At the r2SCAN with HSE06 band edges level, a Si self-interstitial in beta-NaFeO2-type magnesium silicon nitride shows a N_unpaired (q = +4) of 0.00, a N_unpaired (q = +2) of 0.00, a N_unpaired (q = +1) of 1, a N_unpaired (q = 0) of 0.00, a N_unpaired (q = -1) of 1 and a N_unpaired (q = -2) of 0.00.
At the DFT (r2SCAN) level, a randomly substituted solid solution of Y4.5Sc1.5WO12 (R-3) shows a ΔH_f of -3.60 eV/atom.
At the hybrid DFT (HSE06) level, interstitial P (P_i) diffusion in HfO2 (hafnia) (polar orthorhombic, +5 charge state) (remark: r2SCAN's value in the smaller cell, where this and the later corrections are taken, differs from the larger cell's by 0.23 eV; this method missed its lab check) shows a migration energy barrier in the [0 0 1] direction of 1.64 eV.
At the DFT (r2SCAN) level, a neutral missing Sr atom in tetragonal BaSr2GaO4F (I4/mcm) (Sr-rich) shows a defect formation energy of 8.62 eV.
At the DFT (r2SCAN) level, a neutral missing O atom in monoclinic Ga2Ti7O6 (C2/m) (site 4i at 0.31 0 0.54, O-rich) shows an unrelaxed defect formation energy of 5.81 eV and a ΔM_tot of 0.0 μ_B.
At the r2SCAN+rVV10 level, monoclinic Ba4PtCu (P2/m) shows a DOS at E_F with SOC of 0.76 per eV per atom.
At the r2SCAN with HSE06 band edges level, Ce on the In site in cubic ordered In0.25Al0.75P (P-43m) shows a (1+/0) charge transition level above the VBM of 0.58 eV and a (1+/0) charge transition level below the CBM of 1.83 eV.
According to r2SCAN with HSE06 band edges, a missing O atom in tetragonal Ba3Ga2O6 (I4/mmm) (site 8g at 0 0.5 0.09, in the growth that favours it most) (remark: further charges may be stable; The perfect crystal gains by a distortion that a defect or a carrier set off in another calculation, so it is probably unstable at 0 K, and these numbers are for the undistorted form; Its formation energy is below zero at every Fermi level, so either the crystal takes up this defect in bulk, or a competing phase that would limit it isn't listed) has a defect formation energy ΔH_D,q (q = +2, E_F = E_V) of -4.92 eV, a defect formation energy ΔH_D,q (q = +1, E_F = E_V) of -2.58 eV and a defect formation energy ΔH_D,q (q = 0, E_F = E_V) of -0.18 eV.